Computed values

We ran hybrid DFT (HSE06) on a Ge vacancy near the interface of Al2O3 on Ge(001) (7.6 Å into the Ge from interface 1, the upper (001) face of Ge against Al2O3, at a site bonded to 4 Ge) (remark: one site in one model; one charge is only metastable; includes a wider rearrangement of the stack; a nearby site is lower; a lower state of another sort isn't counted; not converged with the cell's size; this method missed its lab check) and found that its transition level above valence band of Ge (-3/-4) is 0.89 eV, its transition level below conduction band of Ge (-3/-4) is -0.23 eV, its transition level above valence band of amorphous Al2O3 (-3/-4) is 3.17 eV and its transition level below conduction band of amorphous Al2O3 (-3/-4) is 2.26 eV. When interstitial hydrogen near the interface between SiO₂ and Ge(001) (2.4 Å into the amorphous SiO2 from interface 2, bonded to 1 O at charge +1, bonded to 1 H at charge -1) is calculated with DFT (r2SCAN) (remark: one site in one model; the defect moves or rebonds away from this site; its depth differs with its charge; the same calculation in HSE06 missed its lab check), the transition level above valence band of Ge (+1/-1) is 0.14 eV. When interstitial hydrogen near the interface between GeO₂ and Ge(001) (0.3 Å into the amorphous GeO2 from interface 2, bonded to 1 O at charge +1, bonded to 1 Ge at charge -1) is calculated with HISS (remark: one site in one model; one charge is only metastable; its rebonding leaves an atom further out short of a bond; the same calculation in HSE06 missed its lab check), the transition level above valence band of Ge (+1/0) is 1.58 eV and the transition level above valence band of Ge (+1/-1) is 1.09 eV. When oxygen vacancy near the HfO₂/Ge(001) interface (0.4 Å into the amorphous HfO2 from interface 1, the upper (001) face of Ge against HfO2) is calculated with HISS (remark: one site in one model; one charge is only metastable; includes a wider rearrangement of the stack; the same calculation in HSE06 missed its lab check), the transition level above valence band of Ge (0/-1) is 1.48 eV.